Within HSE06 on r2SCAN geometries, a Ga atom (neighbours O at 1.84, 1.85 and 1.86 Å; H at 1.58 Å; nearest metal Ga at 3.00 Å; 1.58 Å from the defect) at interstitial H (charge -1; as H on metal; nearest metals Ga at 1.6 Å, Zn at 1.9 Å, Ga at 3.0 Å, Ga at 3.2 Å and Ga at 3.2 Å) in amorphous gallium zinc oxide with an atomic Ga:Zn ratio of 5:1 (remark: such values missed their lab check; a learned potential made the glass; usually not the lowest form at this charge) is found to have a gallium-71 quadrupolar coupling C_Q of -5.2 MHz and an electric field gradient asymmetry parameter of 0.85.

Within r2SCAN with semicore states, a Ga atom (bonded to 5 O at 1.86 to 2.10 Å) in amorphous In-Ga oxide (In:Ga = 1:5) (defect-free, quenched sample 5) (remark: such values missed their lab check; a learned potential made the glass) is found to have a gallium-71 quadrupolar coupling C_Q of -14.0 MHz.

Within r2SCAN meta-GGA, a Ga atom (bonded to 5 O; 2.48 Å from the defect) at an O vacancy (charge +2; the missing O was bonded to 3 Ga; nearest metals Ga at 2.2 Å, Ga at 2.5 Å, Ga at 2.5 Å, Ga at 3.0 Å and Ga at 3.6 Å) in Ga2O3 (amorphous) (remark: such values missed their lab check; a learned potential made the glass; the sign means little, as η is near 1) is found to have a gallium-71 quadrupolar coupling C_Q of 12.4 MHz and an electric field gradient asymmetry parameter of 0.90.